DFT results

Calculations on NaAgS₅ (P2/c) with r2SCAN yield a mass fraction released as S in the first step of 11.0 %.
With r2SCAN, we obtain for Tl₂SnS₃ (Cmcm) a mass fraction released as S in the first step of 2.6 %.